Calculations on the (100) surface of Pb4SSe3 in P21/m (8.6 Å film) with WC (remark: doubtful: it includes the strain energy of another functional's geometry) yield a surface formation energy of 0.34 J/m^2.
With HSE06 hybrid DFT, we obtain for the (1 1 0) surface plane of Hf5MoFe4 in P4/mmm (4.4-Å-thick slab) (remark: doubtful: it includes the strain energy of another functional's geometry) a surface formation energy of 2.61 J/m^2.
With r2SCAN meta-GGA, we obtain for the (1 0 0) surface plane of Zr4Mn in I4/m (11.7-Å-thick slab) a surface formation energy of 2.00 J/m^2.
With HSE06 hybrid DFT, we obtain for the (0 1 0) surface plane of Mg4La2PtCu in Amm2 (4.3-Å-thick slab) (remark: doubtful: it includes the strain energy of another functional's geometry) a surface formation energy of 0.92 J/m^2.
Calculations on the (0 0 1) surface plane of ScIrO4 in P2_1/c (10.5-Å-thick slab) with r2SCAN meta-GGA yield a surface formation energy of 1.38 J/m^2.
Calculations on the (11-20) surface plane of Ti4AuZnC2 in P-6m2 (6.1-Å-thick slab) with PET-OMAD-S (machine-learned potential) yield a surface formation energy of 2.25 J/m^2.
With r2SCAN meta-GGA, we obtain for the (1 1 0) surface plane of HfMnIr2 in Fm-3m (6.7-Å-thick slab) a surface formation energy of 2.23 J/m^2.
With DFT (PBEsol), we obtain for the (110) surface of Hf2Zr3C2N3 in I4/mmm (6.9 Å film) a surface formation energy of 1.73 J/m^2.
Calculations on the (1 0 0) surface plane of PdNiAu6 in I4/mmm (10.1-Å-thick slab) with DFT (PBEsol) yield a surface formation energy of 1.42 J/m^2.
Calculations on the (100) surface of In3Al2N2P3 in Imm2 (3.8 Å film) with DFT (PBEsol) yield a surface formation energy of 0.70 J/m^2.
With PET-OMat-S (machine-learned potential), we obtain for the (110) surface of Ta5Mn4Fe in P4/mmm (4.3 Å film) a surface formation energy of 2.53 J/m^2.
Calculations on the (1 0 1) surface plane of AgCu9 in P4/mmm (10.2-Å-thick slab) with r2SCAN meta-GGA yield a surface formation energy of 1.64 J/m^2.
With SevenNet-0 (machine-learned potential), we obtain for the (10-10) surface plane of ordered Na0.5Li0.5TaS2 in P-3m1 (11.6-Å-thick slab) a surface formation energy of 0.87 J/m^2.
With r2SCAN meta-GGA, we obtain for the (010) surface of BaCo2Ga5 in Immm (10.3 Å film) a surface formation energy of 1.10 J/m^2.
Calculations on the (11-20) surface of Mg2STe in R3m (10.6 Å film) with DFT (PBEsol) yield a surface formation energy of 0.36 J/m^2.
Calculations on the (1 0 0) surface plane of MgPtGa3 in I4mm (3.8-Å-thick slab) with MACE-MPA-0 (machine-learned potential) yield a surface formation energy of 0.73 J/m^2.
With r2SCAN meta-GGA, we obtain for the (1 1 0) surface plane of MnFeAs in F-43m (7.7-Å-thick slab) (remark: doubtful) a surface formation energy of 1.30 J/m^2.
With PBEsol+D3, we obtain for the (1 0 0) surface plane of anti-K2NiF4-type K4OBr2 (5.1-Å-thick slab) (remark: doubtful: it includes the strain energy of another functional's geometry) a surface formation energy of 0.34 J/m^2.
With DFT (PBEsol), we obtain for the (0 0 1) surface plane of KGaSe2 in C2/c (10.7-Å-thick slab) a surface formation energy of 0.35 J/m^2.
With HSE06 hybrid DFT, we obtain for the (1 1 0) surface plane of Pt5Pd3 in P4/mmm (3.9-Å-thick slab) (remark: doubtful: it includes the strain energy of another functional's geometry) a surface formation energy of 1.90 J/m^2.
With r2SCAN meta-GGA, we obtain for the (0 0 1) surface plane of MnP-type RhGe (6.5-Å-thick slab) a surface formation energy of 1.64 J/m^2.
With DFT (PBEsol), we obtain for the (1 0 0) surface plane of Ru2CoNiAl4 in I4/mmm (6.2-Å-thick slab) a surface formation energy of 2.31 J/m^2.
Calculations on the (0 0 1) surface plane of CaMgAuAl in C2/m (22.7-Å-thick slab) with HSE06 hybrid DFT (remark: doubtful: it includes the strain energy of another functional's geometry) yield a surface formation energy of 0.95 J/m^2.
With r2SCAN meta-GGA, we obtain for the (1 1 1) surface plane of Co3Pd in Pm-3m (6.2-Å-thick slab) a surface formation energy of 1.95 J/m^2.